Simulation summary

[DFT-LDA] ScGeBiTe4, atomically thin sheet (remark: doubtful): VBM depth below vacuum = 5.95 eV
[HSE06@PBE] BiOI, atomically thin sheet, +2.25% in-plane biaxial strain: VBM depth below vacuum = 7.01 eV
[r²SCAN] Sn3S4Se2, sheet: VBM depth below vacuum = 6.44 eV
[HSE] ZrNI, atomically thin sheet, lattice fixed to that of UNI: VBM depth below vacuum = 6.64 eV
[mTASK] Ge2Bi2Se5, atomically thin sheet, -0.5% in-plane biaxial strain: VBM depth below vacuum = 5.32 eV
[r²SCAN] Ge2SeTe, sheet (remark: doubtful: it relaxed to a cell whose proportions differ from the given one's by over 8%): VBM depth below vacuum = 4.52 eV
[r2SCAN+rVV10] CdSn5O6, atomically thin sheet, -1.6% in-plane biaxial strain (remark: doubtful): VBM depth below vacuum = 5.03 eV
[HSE] YTeCl, atomically thin sheet, lattice fixed to that of BiTeCl (remark: doubtful): VBM depth below vacuum = 6.71 eV
[HSE06@PBE] InSbGeTe4, atomically thin sheet (remark: doubtful): VBM depth below vacuum = 4.91 eV
[HSEsol] W2S3Te, atomically thin sheet (remark: doubtful): VBM depth below vacuum = 6.25 eV
[HSE06@PBE] CdBr2, atomically thin sheet: VBM depth below vacuum = 8.04 eV
[GGA-PBEsol] Ag2BrI, atomically thin sheet (remark: doubtful): VBM depth below vacuum = 5.94 eV
[GGA-PBEsol] In2Si2P3Br3, atomically thin sheet, lattice fixed to that of Al2Si2P3Br3 (remark: doubtful): VBM depth below vacuum = 5.48 eV